Computed values

one adsorbed Na atom on an W(100) substrate
functional: r2SCAN+rVV10
remark: this method missed its lab check on barriers; the slab's magnetism may be an artefact
hopping diffusion barrier in the easiest direction: 0.122 eV

adsorbed Pt monomer on fully H-capped Si(111) (one H per topmost Si)
functional: rev-vdW-DF2
remark: the same calculation in r2SCAN+rVV10 missed its lab check on barriers; it lies within the top layers, so is no ordinary adatom; the saddle lies beneath the surface
hopping diffusion barrier in the easiest direction: 0.394 eV